* MgGeN2 [P3m1, no. 156]: PBE volume 12.3 Å³/atom
* K2PdCl4 [P4/mmm, no. 123], point defect Sr(K), +0.75% biaxial strain in the (001) plane, 1/8 doping: LDA (remark: doubtful) net spin moment of the cell 0.307 μB, largest spin moment on one atom 0.040 μB
* SnSi2Ge3 [P3m1]: PBE0 theoretical widest gap near the Fermi level 0.314 eV, theoretical gap between filled and empty levels 0.314 eV
* NiGaS2Br2 [Pmm2, no. 25], 2D form, layer number N = 1: HSE06 (remark: doubtful: this k-mesh is coarse for a metal) work function 6.07 eV
* MoW2S6, neutral point defect V(Mo) in a sheet, supercell size: 36 atoms: r2SCAN ionization potential 5.86 eV
* B2 MgAu(110) surface, 16.1 Å thick layer: LDA density of states within about 0.2 eV of the Fermi level 0.322 states/eV per atom
* TaMoS4 [P-6m2, no. 187]: PBE+D3(BJ) lattice constant a 3.227 Å, lattice constant c 12.01 Å
* WMoO6 [P4mm, no. 99]: PBE theoretical widest gap near the Fermi level 0.201 eV, theoretical gap between filled and empty levels 0.201 eV
* alpha-NaAlO2 [R-3m], neutral H interstitial, 52-atom cell: LDA net spin moment of the cell 1 μB, largest spin moment on one atom 0.507 μB
* In4SnGeSi2O14 [Cm, no. 8]: SevenNet-l3i5 (machine-learned potential) volume 13.3 Å³/atom
* Hf3ZrSe8 [C2/m]: PET-OMAD-S+D3(BJ) (machine-learned potential) volume 22.5 Å³/atom
* PtNiGe2(100) surface [Pmn21, no. 31], 5.4 Å thick layer: WC (remark: doubtful: it includes the strain energy of another functional's geometry) surface energy 1.49 J/m2